Compound & Symmetry & Case & Method & Remark & Result \\
\hline
In vacancy near the Al$_{2}$O$_{3}$/cation-terminated In$_{0.5}$Ga$_{0.5}$As(001) interface & - & 6.4 Å into the In0.5Ga0.5As from interface 2, the lower cation-terminated (001) face of In0.5Ga0.5As against Al2O3, at a site bonded to 4 As & HISS & one site in one model; one charge is only metastable; the defect moves or rebonds away from this site; the same calculation in HSE06 missed its lab check & thermodynamic charge-state transition energy (+2/+1) from the valence band top of In$_{0.5}$Ga$_{0.5}$As -0.04 eV; thermodynamic charge-state transition energy (+1/0) from the valence band top of In$_{0.5}$Ga$_{0.5}$As 0.94 eV \\
HfZrO4 & Pc & Sr on Hf's site, polar orthorhombic phase, Hf and Zr in alternate (001) planes, charge -1, spin 1/2, about C1 symmetry, nucleus: Hf with 7 O at 2.04 to 2.25 Å, 3.15 Å from the atom with the most spin & DD-PBE0 on HSE06 geometries & this charge is never the stable one; the isotropic part lacks core polarization & isotropic hyperfine coupling constant of ¹⁷⁷Hf -6.01 MHz; ¹⁷⁷Hf anisotropic hyperfine parameter b (A∥ = a + 2b) -0.26 MHz \\
wurtzite gallium(III) nitride & - & B$_\text{Ga}$-N$_\text{i}$, charge -1, Cs symmetry, local vibrational mode: the 7th highest of 10, mostly of atoms other than the defect's B and N, in a phonon gap & r2SCAN & its lab check passed, but had no case like this & harmonic vibrational frequency shift on substituting ¹⁰B for the defect's ¹¹B 3.0 cm-1; Δω$_{harm}$ (¹⁴N → ¹⁵N at the defect N) -0.4 cm-1 \\
bare Al(111) & - & surface Al atom (bonded to 9 Al, and to C of the adsorbate; 0.1 Å above the adsorbate-free surface's top heavy atom) beside the adsorbed product of the step CoCp(CO)2 → Co(C5H5)(CO)* + CO*, coverage 0.91 per nm² & RPBE ΔSCF on r²SCAN+rVV10 geometries & its lab check passed, but had no case like this; the product may have lower forms & Al 2p3/2 binding energy (referenced to the Fermi level, calibrated to one measured line) 72.91 eV; Al 2p3/2 CLS relative to the substrate component 0.27 eV \\